{"formula": "AuCdCuSiTe₄", "sg": "I-4, tetragonal", "case": "temperature: 300, bands: hse06, carriers: electrons, doping: 19", "xc": "AMSET without the carriers' screening of phonons (r²SCAN's bands fitted to HSE06's, with spin-orbit coupling)", "mobility of electrons at 300 K by AMSET [cm²/(V s)]": 930, "mobility of electrons at 300 K by AMSET along the second-best axis [cm²/(V s)]": 902, "share of polar phonons in the pure crystal's scattering of electrons at 300 K [%]": 92, "rate at which polar phonons scatter electrons in the pure crystal at 300 K [per ps]": 13.5, "mobility with 10¹⁹ electrons per cm³ at 300 K by AMSET [cm²/(V s)]": 369, "conductivity with 10¹⁹ electrons per cm³ at 300 K by AMSET [S/cm]": 591}
{"formula": "thallium indium diselenide", "sg": "R3m, rhombohedral", "case": "temperature: 300, bands: hse06, carriers: electrons, doping: 19", "experimental value": "TlInSe2 (I4/mcm): electron mobility = 225 cm²/(V s)", "xc": "AMSET without the carriers' screening of phonons (r²SCAN's bands fitted to HSE06's, with spin-orbit coupling)", "mobility of electrons at 300 K by AMSET [cm²/(V s)]": 110, "mobility of electrons at 300 K by AMSET along the second-best axis [cm²/(V s)]": 86, "share of polar phonons in the pure crystal's scattering of electrons at 300 K [%]": 99, "rate at which polar phonons scatter electrons in the pure crystal at 300 K [per ps]": 67.8, "mobility with 10¹⁹ electrons per cm³ at 300 K by AMSET [cm²/(V s)]": 95, "conductivity with 10¹⁹ electrons per cm³ at 300 K by AMSET [S/cm]": 152}
{"formula": "Al₂AuCuTe₄", "sg": "I-4, tetragonal", "case": "temperature: 300, bands: hse06, carriers: electrons, doping: 19", "xc": "AMSET without the carriers' screening of phonons (r²SCAN's bands fitted to HSE06's, with spin-orbit coupling)", "mobility of electrons at 300 K by AMSET [cm²/(V s)]": 1097, "mobility of electrons at 300 K by AMSET along the second-best axis [cm²/(V s)]": 1078, "share of polar phonons in the pure crystal's scattering of electrons at 300 K [%]": 93, "rate at which polar phonons scatter electrons in the pure crystal at 300 K [per ps]": 9.9, "mobility with 10¹⁹ electrons per cm³ at 300 K by AMSET [cm²/(V s)]": 346, "conductivity with 10¹⁹ electrons per cm³ at 300 K by AMSET [S/cm]": 555}
{"formula": "carbon dioxide", "sg": "P4₂/mnm, tetragonal", "case": "temperature: 300, bands: hse06, carriers: electrons, doping: 19", "xc": "AMSET (r²SCAN's bands fitted to HSE06's, with spin-orbit coupling)", "mobility of electrons at 300 K by AMSET [cm²/(V s)]": 81, "mobility of electrons at 300 K by AMSET along the second-best axis [cm²/(V s)]": 85, "share of polar phonons in the pure crystal's scattering of electrons at 300 K [%]": 88, "rate at which polar phonons scatter electrons in the pure crystal at 300 K [per ps]": 27.1, "mobility with 10¹⁹ electrons per cm³ at 300 K by AMSET [cm²/(V s)]": 20, "conductivity with 10¹⁹ electrons per cm³ at 300 K by AMSET [S/cm]": 32}
{"formula": "AlCuHg₂Te₄", "sg": "Pmn2₁, orthorhombic", "case": "temperature: 300, bands: hse06, carriers: electrons, doping: 19", "xc": "AMSET without the carriers' screening of phonons (r²SCAN's bands fitted to HSE06's, with spin-orbit coupling)", "mobility of electrons at 300 K by AMSET [cm²/(V s)]": 793, "mobility of electrons at 300 K by AMSET along the second-best axis [cm²/(V s)]": 738, "share of polar phonons in the pure crystal's scattering of electrons at 300 K [%]": 98, "rate at which polar phonons scatter electrons in the pure crystal at 300 K [per ps]": 26.1, "mobility with 10¹⁹ electrons per cm³ at 300 K by AMSET [cm²/(V s)]": 457, "conductivity with 10¹⁹ electrons per cm³ at 300 K by AMSET [S/cm]": 732}
{"formula": "cubic Li3Bi", "sg": "Fm-3m", "case": "temperature: 300, bands: hse06, carriers: electrons, doping: 19", "xc": "AMSET without the carriers' screening of phonons (r²SCAN's bands fitted to HSE06's, with spin-orbit coupling)", "mobility of electrons at 300 K by AMSET [cm²/(V s)]": 105, "mobility of electrons at 300 K by AMSET along the second-best axis [cm²/(V s)]": 105, "share of polar phonons in the pure crystal's scattering of electrons at 300 K [%]": 98, "rate at which polar phonons scatter electrons in the pure crystal at 300 K [per ps]": 49.5, "mobility with 10¹⁹ electrons per cm³ at 300 K by AMSET [cm²/(V s)]": 80, "conductivity with 10¹⁹ electrons per cm³ at 300 K by AMSET [S/cm]": 128}
{"formula": "Cu₃La₃Sb₄", "sg": "I-43d, cubic", "xc": "AMSET without the carriers' screening of phonons (r²SCAN's bands fitted to HSE06's, with spin-orbit coupling)", "mobility of electrons at 300 K by AMSET [cm²/(V s)]": 587, "peak power factor with electrons at 300 K by AMSET [μW/(cm K²)]": 26.4, "Seebeck coefficient with 10¹⁹ electrons per cm³ at 300 K by AMSET [μV/K]": -193, "peak figure of merit with electrons at 300 K for an assumed lattice": 0.52, "mobility of electrons at 300 K by AMSET along the second-best axis [cm²/(V s)]": 587, "rate at which polar phonons scatter electrons in the pure crystal at 300 K [per ps]": 11.6}
{"formula": "S₂Sc₂Te", "sg": "Immm, orthorhombic", "case": "temperature: 300, bands: hse06, carriers: electrons, doping: 19", "xc": "AMSET without the carriers' screening of phonons (r²SCAN's bands fitted to HSE06's, with spin-orbit coupling)", "mobility of electrons at 300 K by AMSET [cm²/(V s)]": 71, "mobility of electrons at 300 K by AMSET along the second-best axis [cm²/(V s)]": 70, "share of polar phonons in the pure crystal's scattering of electrons at 300 K [%]": 95, "rate at which polar phonons scatter electrons in the pure crystal at 300 K [per ps]": 47.0, "mobility with 10¹⁹ electrons per cm³ at 300 K by AMSET [cm²/(V s)]": 48, "conductivity with 10¹⁹ electrons per cm³ at 300 K by AMSET [S/cm]": 78}